Calculations on ZnHg3SeSTe2 (Amm2, #38) with PET-MAD-S 1.6+D3(BJ) (machine-learned potential) yield a K0 of 50 GPa.
With hybrid DFT (HSE06), we obtain for Pd2RaBaO6 (P3m1, #156) a K0 of 66 GPa.